First-principles data

Task: estimate the DFT (PBEsol) result for the V2HfB6 (10-10) surface (P6/mmm, #191) (4.6 Å slab).
Answer: γ_surf 3.92 J m⁻²